Computed values

r²SCAN+U predicts that orthorhombic Ca$_2$VO$_4$ [Pnma, orthorhombic] has a heat of formation of -3.04 eV/atom.

HSE06 predicts that KNaWO4 [I-4] has a heat of formation of -2.15 eV/atom.

PBEsol predicts that monoclinic U$_2$Mo$_3$Si$_4$ [P2$_1$/c, monoclinic] has a heat of formation of -0.42 eV/atom.

PBE predicts that orthorhombic NiSnSe [Pca2$_1$, orthorhombic] has a heat of formation of -0.33 eV/atom.

r²SCAN+rVV10 predicts that orthorhombic KNa$_2$TlBr$_4$ [Imma, orthorhombic] has a heat of formation of -1.61 eV/atom.

HSE06+D3 gives rhombohedral Pb$_2$AsO$_3$Cl [R3, rhombohedral] a heat of formation of -1.18 eV/atom.

r²SCAN predicts that rhombohedral Mn$_4$Sc$_3$N$_8$ [R-3m, rhombohedral] has a heat of formation of -1.11 eV/atom.

r²SCAN gives orthorhombic Li$_2$MgSnS$_4$ [Pna2$_1$, orthorhombic] a heat of formation of -1.22 eV/atom.

r²SCAN+rVV10 gives trigonal Na$_2$SnN$_2$ [P-3m1, trigonal] a heat of formation of -0.01 eV/atom.

r²SCAN predicts that rhombohedral ScCoSi$_2$ [R-3m, rhombohedral] has a heat of formation of -0.65 eV/atom.

PBE predicts that orthorhombic Li$_6$Sc$_3$Si$_5$ [Immm, orthorhombic] has a heat of formation of -0.39 eV/atom.

r²SCAN predicts that rhombohedral NaTmO$_2$ [R-3m, rhombohedral] has a heat of formation of -3.15 eV/atom.

r²SCAN predicts that tetragonal LiCeBi$_2$ [P4/nmm, tetragonal] has a heat of formation of -0.82 eV/atom.

HSEsol predicts that trigonal Hg$_2$MoSe$_2$ [P-3m1, trigonal] has a heat of formation of -0.45 eV/atom.

r²SCAN gives monoclinic SrCa$_2$Hf$_3$N$_6$ [C2/m, monoclinic] a heat of formation of -1.73 eV/atom.

r²SCAN gives monoclinic titanium pyroarsenate [C2/c, monoclinic] a heat of formation of -1.89 eV/atom.